First-principles data

Cu2IBr (I-42d)
functional: r²SCAN+rVV10
distance to the next valence band: 0.00 eV

K2RaF4 (I41/amd)
functional: r2SCAN meta-GGA
distance to the next valence band: 0.00 eV

HgLuFrS$_{3}$ (Cmcm, No. 63)
functional: r²SCAN+rVV10
distance to the next valence band: 0.04 eV

K$_{2}$PO$_{4}$ (P2$_{1}$/c, No. 14)
functional: r2SCAN meta-GGA
distance to the next valence band: 0.00 eV

C$_{12}$H$_{12}$FN$_{5}$O$_{3}$ (P$\bar{1}$, No. 2)
functional: r²SCAN+rVV10
distance to the next valence band: 0.06 eV

NaRbI$_{2}$ (R$\bar{3}$m, No. 166)
functional: r²SCAN+rVV10
distance to the next valence band: 0.00 eV

GaBiO$_{3}$ (R$\bar{3}$, No. 148)
functional: r²SCAN+rVV10
distance to the next valence band: 0.41 eV

UTm$_{2}$Ca$_{3}$N$_{6}$ (C2/m, No. 12)
functional: r2SCAN meta-GGA
distance to the next valence band: 0.01 eV

InAg$_{2}$YO$_{4}$ (P$\bar{3}$m1, No. 164)
functional: r2SCAN meta-GGA
distance to the next valence band: 0.00 eV

Ag$_{4}$I$_{2}$BrCl (I$\bar{4}$2m, No. 121)
functional: r²SCAN+rVV10
distance to the next valence band: 0.13 eV

NbTaO$_{5}$ (P2$_{1}$/c, No. 14)
functional: r2SCAN meta-GGA
distance to the next valence band: 0.00 eV

Ag$_{2}$CeCs$_{2}$Se$_{4}$ (C2/m, No. 12)
functional: r²SCAN+rVV10
distance to the next valence band: 0.24 eV

HfF$_{4}$ (P2$_{1}$/c, No. 14)
functional: r2SCAN meta-GGA
distance to the next valence band: 0.00 eV

InPt$_{2}$Ti$_{2}$Sb (I$\bar{4}$2d, No. 122)
functional: r2SCAN meta-GGA
distance to the next valence band: 0.00 eV

C$_{10}$H$_{13}$ClN$_{6}$O$_{3}$ (P$\bar{1}$, No. 2)
functional: r²SCAN+rVV10
distance to the next valence band: 0.04 eV

ScLiP$_{2}$S$_{6}$ (P$\bar{3}$1c, No. 163)
functional: r²SCAN+rVV10
distance to the next valence band: 0.10 eV